Ni$_5$LiNa$_4$O$_{10}$ [C2/m]
functional: r2SCAN+U shifted to the HSE06 gap
theoretical onset–gap separation (E$_{onset}$ − E$_{gap}$): 0.36 eV
direct absorption onset at α = 10 μm⁻¹: 2.68 eV
α$_{dir}$(589 nm): 0.00 per μm
theoretical maximum power conversion efficiency of a 0.5 μm thick solar cell from direct absorption: 12.2 %

Y$_2$Li$_3$CsS$_5$ [Cmcm]
functional: DFT-r2SCAN
energy separation ΔE to the next valence band: 0.00 eV

HfRuSi [Ima2]
functional: DFT-r2SCAN
electronic DOS at the Fermi energy: 0.32 per eV per atom

TmDy$_2$Cs$_3$Se$_6$ [C2/m]
functional: DFT-HSE06
remark: 4f levels left out
theoretical VBM–CBM gap: 2.56 eV

Nb2Ni2In [P42/mnm]
functional: DFT-r2SCAN
Nb 4d projected DOS at the Fermi level (states/eV per Nb atom): 0.84
Ni 3d projected DOS at the Fermi level (states/eV per Ni atom): 0.50
In 5s projected DOS at the Fermi level (states/eV per In atom): 0.012
In 5p projected DOS at the Fermi level (states/eV per In atom): 0.076

TaMnTe$_4$ [P$\bar{3}$m1]
functional: DFT-HSE06
theoretical VBM–CBM gap: 0.00 eV

Pd$_2$Ni$_3$Se$_8$ [C2/m]
functional: DFT-r2SCAN
cell volume per atom: 19.0 Å^3/atom

WRbAsO$_6$ [P312]
functional: r2SCAN shifted to the HSE06 gap
RI at 589 nm (polarization ⊥ c): 2.01
refractive index n$_c$ at 589 nm: 1.84